First-principles data

At the GGA-PBE level, ordered Cd0.4Hg0.6Se0.4Te0.6 (space group Cm, no. 8) shows a bulk elastic modulus of 37 GPa.

According to SevenNet-0 (machine-learned potential), Si2P2O (space group Cmc21, no. 36) has a bulk elastic modulus of 29 GPa.

According to PET-OMAD-S (machine-learned potential), Ca2WSeO8 (space group I-4, no. 82) has a bulk elastic modulus of 85 GPa.

According to GGA-PBEsol, Ti2NCl (space group P-3m1, no. 164) has a bulk elastic modulus of 138 GPa.

According to GGA-PBEsol, ZrSn3O8 (space group R-3, no. 148) has a bulk elastic modulus of 219 GPa.

According to MACE-MPA-0 (machine-learned potential), Ti2Co3GeSi3 (space group Amm2, no. 38) has a bulk elastic modulus of 160 GPa.

At the SevenNet-0 (machine-learned potential) level, InScAlGaO6 (space group R3, no. 146) shows a bulk elastic modulus of 184 GPa.

According to PET-OMat-S (machine-learned potential), CoPtGeSi (space group P21, no. 4) has a bulk elastic modulus of 156 GPa.

At the PET-OMat-S (machine-learned potential) level, Zn5S2Se2Te (space group I-4m2) shows a bulk elastic modulus of 57 GPa.

According to PET-OMat-S (machine-learned potential), Ga2AlP2As (space group Imm2, no. 44) has a bulk elastic modulus of 72 GPa.

According to PET-MAD-S 1.6 (machine-learned potential), Ga4Sc3AlP8 (space group Fmm2, no. 42) has a bulk elastic modulus of 75 GPa.

At the PET-OMAD-S (machine-learned potential) level, ReSb4 (space group P-1, no. 2) shows a bulk elastic modulus of 80 GPa.

According to MACE-MPA-0 (machine-learned potential), InGa3Al2P6 (space group C2, no. 5) has a bulk elastic modulus of 83 GPa.

According to SevenNet-l3i5 (machine-learned potential), Ca3La3CdPb (space group R-3m, no. 166) has a bulk elastic modulus of 28 GPa.

According to GGA-PBE, Sc2B2S5O (space group C2, no. 5) has a bulk elastic modulus of 72 GPa.

According to MACE-MPA-0 (machine-learned potential), CdSnP2 (cadmium tin phosphide) (space group R3m, no. 160) has a bulk elastic modulus of 53 GPa.